Computed values

| compound | system | functional | result |
|---|---|---|---|
| the intermediate in the aqueous oxidation of the Ga-Sb bond of Ga(OH)2(H2O)-SbH2 (a cluster model of GaSb) by H2O2 | 3 further explicit waters, etchant at 1 mol/L, multistep oxidation; at this point: with the bond whole and a new group other than water on the metal | ωB97M-V/SMD//B3LYP-D4 | Ga-Sb WBO (bond to leaving group) 1; IAO net charge q(Ga) of the central atom 0.95 e; leaving Sb atom charge (IAO) 0.16 e |
| the first intermediate in the aqueous oxidation of the Ga-Sb bond of GaCl2(H2O)-SbH2 (a cluster model of GaSb) by Br2 | 3 further explicit waters, etchant at 1 mol/L, multistep oxidation; at this point: with the bond whole and no new group other than water on the metal after the oxidant has split | ωB97M-V/SMD//B3LYP-D4 | Ga-Sb WBO (bond to leaving group) 0.72; IAO net charge q(Ga) of the central atom 0.82 e; leaving Sb atom charge (IAO) 0.87 e |
| Int2 (Ga(OH)2(H2O)-SbH2 + HF, Ga–Sb cleavage, GaSb cluster model, aq.) | 3 further explicit waters, etchant at 1 mol/L, a path on which the metal first binds the new group; at this point: with the bond broken and a new group other than water on the metal | ωB97M-V/SMD//B3LYP-D4 | Ga-Sb WBO (bond to leaving group) 0.04; IAO net charge q(Ga) of the central atom 1.48 e; leaving Sb atom charge (IAO) -0.47 e; Ga–F Wiberg index for the newly created bond 0.61 |
| transition state in the aqueous cleavage of the Ga-Sb bond of GaCl2(H2O)-SbH2 (a cluster model of GaSb) by OH⁻ | 3 further explicit waters, etchant at 1 mol/L, hydrolysis; at this point: Ga-O forms, Ga-Sb breaks and 2 H transfers | ωB97M-V/SMD//B3LYP-D4 | Ga-Sb WBO (bond to leaving group) 0.79; IAO net charge q(Ga) of the central atom 0.77 e; leaving Sb atom charge (IAO) 0.35 e; Ga-O Wiberg bond order (forming bond) 0.42 |